DFT results

Q: What does ωB97M-V//ωB97X-D3(BJ) give for gaseous SeCl⁺ (cation of: selenium monochloride)?
A: The 2S+1 (ground state) is 3.

Q: What does ωB97M-V//ωB97X-D3(BJ) give for gaseous PdO2⁻ (anion of: palladium dioxide) (remark: a ground state's spin is unsure; spin-contaminated)?
A: The 2S+1 (ground state) is 2.

Task: estimate the ωB97M-V//ωB97X-D3(BJ) result for gaseous MoOCl(OEt)⁺ (cation of: chloro(ethoxo)oxomolybdenum).
Answer: 2S+1 (ground state) 2

Task: estimate the ωB97M-V//ωB97X-D3(BJ) result for gaseous MoO2H⁻ (anion of: hydridodioxomolybdenum).
Answer: 2S+1 (ground state) 3

Task: estimate the ωB97M-V//ωB97X-D3(BJ) result for gaseous RuBr2(CO)4 (name: dibromotetracarbonylruthenium).
Answer: 2S+1 (ground state) 1

Q: What does ωB97M-V//PBE0-D3(BJ) give for gaseous Ge(OiPr)2?
A: The ground-state 2S+1 is 1.

Q: What does ωB97M-V//ωB97X-D3(BJ) give for gaseous AlCl(SH)⁺ (cation of: chloro(sulfanyl)aluminium)?
A: The 2S+1 (ground state) is 1.

Q: What does ωB97M-V//ωB97X-D3(BJ) give for gaseous RhCl2(OH)⁺ (cation of: dichloro(hydroxo)rhodium)?
A: The 2S+1 (ground state) is 2.

Q: What does ωB97M-V//PBE0-D3(BJ) give for gaseous Sn(dmae)2 (dmae: 2-dimethylaminoethoxo)?
A: The ground-state 2S+1 is 1.

Task: estimate the ωB97M-V//PBE0-D3(BJ) result for gaseous Ru(MeCp)2.
Answer: ground-state 2S+1 1

Task: estimate the ωB97M-V//ωB97X-D3(BJ) result for gaseous MnBr(CO)⁺ (cation of: bromo(carbonyl)manganese).
Answer: 2S+1 (ground state) 6

Q: What does ωB97M-V//ωB97X-D3(BJ) give for gaseous Ru(CO)2(PMe3)⁺ (cation of: dicarbonyl(trimethylphosphine)ruthenium)?
A: The 2S+1 (ground state) is 2.